Calculations on wurtzite Al₀.₇₅Sc₀.₂₅N in which Hf replaces 8.33% of the cations and C replaces 8.33% of the anions (stress-free, one quasi-random Al32Sc12Hf4C4N44 cell, single domain) with r2SCAN+rVV10 yield a clamped-ion piezoelectric coefficient e33 of -0.46 C/m², a piezoelectric tensor component e33, internal-displacement contribution of 3.03 C/m² and a C33 (clamped-ion) of 372 GPa. Calculations on a bilayer of WSSe (Se-W-S from the bottom) on MoSSe (Se-Mo-S from the bottom) in AbA CbC stacking (sites lettered from the bottom, anions in capitals, strained to a common lattice) with rev-vdW-DF2 (remark: not checked against measurements; sensitive to the choice of valence shells) yield a total energy relative to the AbA BaB configuration of 21.32 meV per unit cell and a van der Waals gap (distance between facing atomic planes) of 3.179 Å. With ωB97M-V//ωB97X-D3(BJ), we obtain for the electron-induced heterolytic dissociation NbF₅(NH₃) → NbF₅⁻ + NH₃⁺ in the gas phase (remark: not checked against measurements) a thermochemical reaction threshold ΔE(0 K) of 9.35 eV. Calculations on initially bare amorphous InGaZnO4, after adsorbing 6.9 H per nm² (1.16 nm² cell) with r2SCAN+rVV10 (remark: a rebuilt layer, which a real surface needn't reach; from a provisional projection; one patch of a glass that a learned potential made) yield an average ICOHP of the H-O bonds for added H coordinated to 1 O of -9.29 eV and a mean H-O bond order (ICOBI) for added H bonded to 1 O of 0.74. Calculations on a neutral O atom interacting with a neutral Kr atom in vacuum (lowest electronic state found, classical scattering by the repulsive part of the potential, by centre-of-mass energy) with scalar-relativistic MP2 (remark: not checked against measurements) yield a momentum-transport cross section for collisions at 100 eV of 2.59 Å², a momentum-transport cross section for collisions at 300 eV of 1.57 Å², a momentum-transport cross section for collisions at 1000 eV of 0.742 Å² and a momentum-transport cross section for collisions at 3000 eV of 0.329 Å². Calculations on tetragonal (P42/nmc) HfO2 with Nb on 3.12% of the cation sites and N on 1.56% of the anion sites (stress-free, one quasi-random Hf31NbO63N cell) with DFT (LDA) (remark: not checked against measurements) yield a one third of the trace of the optical dielectric tensor of 5.33. Calculations on (1-ethyl-1,4-cyclohexadiene)(ethylbenzene)ruthenium adsorbed on a full inhibitor layer of acetic acid (bound by AcOH + OH* → C2H3O2* + H2O; 3.4 per nm²), less one molecule per cell, on amorphous SiO2 with 4.1 OH per nm² (1.45 nm² cell) with r2SCAN+rVV10 (remark: not checked against measurements; crowded by its periodic images; one patch of a glass that a learned potential made; the slab has a lower form) yield an adsorption energy for molecular (undissociated) adsorption, negative if favorable of -0.81 eV. Calculations on the gas-phase ion-pair formation e⁻ + HfMe(NMe2)2 → Hf(NMe2)2⁺ + CH3⁻ + e⁻ with r2SCAN-D4//ωB97X-D3(BJ) (remark: not checked against measurements) yield a thermochemical reaction threshold ΔE(0 K) of 8.75 eV. Calculations on Ti-alloyed polar Pca2₁ Hf₀.₅Zr₀.₅O₂ with Ti on 6.25% of cation sites ((111) film at -2% biaxial strain, one quasi-random Hf15Zr15Ti2O64 cell, uniform polarization reversal with the polar and spacer layers swapping roles) with DFT (r2SCAN) (remark: the same calculation in r2SCAN+rVV10 missed its lab check; real films switch at far lower fields) yield an intrinsic switching field from the maximum slope of the energy path, forward of 9.3 MV/cm and an intrinsic coercive field from the maximum slope of the switching path, backward of 8.8 MV/cm. Calculations on defect complex of an oxygen vacancy and an added nitrogen atom near the a-SiO₂/a-InGaZnO₄ heterointerface (model 2) (2.3 Å into the amorphous InGaZnO4 from interface 1) with TASK (remark: one site in one model; shallow levels aren't counted; includes a wider rearrangement of the stack) yield a lowest-formation-energy charge state with the Fermi level at the valence band edge of amorphous InGaZnO₄ of 3 e and a thermodynamically stable charge state for E_F at the a-InGaZnO₄ CBM of -1 e. With RPBE, we obtain for a single Mo atom adsorbed on a pseudomorphic Ta bilayer on W(110) (remark: the same calculation in r2SCAN+rVV10 missed its lab check on metal adatoms; the added element's arrangement is assumed) an adatom adsorption energy E_ads (gas-phase atom as zero, negative if bound) of -4.297 eV. With vdW-DF2, we obtain for Cl adatom on clean Cu(100) (coverage 0.99 per nm²) a shortest Cl-Cu bond length between adsorbate and surface of 2.62 Å. With optB88-vdW//rev-vdW-DF2, we obtain for the elementary step cyclo[CCHCHCHCH]* → cyclo[CCCHCHCH]* + H* on the Ru(101̄1) surface (remark: not checked against measurements) a Δ_rE for separately adsorbed species of -0.07 eV. Calculations on gaseous MoMe3 (name: trimethylmolybdenum) with CCSD(T)//ωB97X-D3(BJ) (remark: not checked against measurements; a ground state's spin is unsure) yield an EA_ad of 0.45 eV and a first VDE of the corresponding monoanion of 1.31 eV. Calculations on Fe on Zr's site in monoclinic ZrO2 (P21/c) (charge +2, spin 3, about C1 symmetry, nucleus: Zr with 7 O at 2.04 to 2.28 Å, 3.13 Å from the atom with the most spin) with hybrid DFT (HSE06) (remark: hardly checked against measurements for such a metal; the isotropic part is numerically unsure by about 3 MHz; the isotropic part lacks core polarization) yield a smallest-magnitude principal value of the ⁹¹Zr hyperfine tensor of -1.86 MHz, a zirconium-91 principal hyperfine coupling (intermediate in magnitude) of -2.27 MHz and a largest-magnitude principal value of the ⁹¹Zr hyperfine tensor of -3.44 MHz. With DFT-PBEsol, we obtain for phosphorus segregated at the Mo(110)∥Si-terminated 3C-SiC(111) coincidence interface (one solute atom per 0.84 nm², matched at 6:5 surface cells, rotated by 19.5°, SiC strained by 2.3% and 0.2%) (remark: the same calculation in r2SCAN missed its lab check; an idealized interface, with no sites tried inside the SiC; includes a transfer of charge that parted faces wouldn't have) a ΔW_sep per solute atom (Rice-Wang), solute on the SiC fracture surface, negative for embrittlement of -0.89 eV.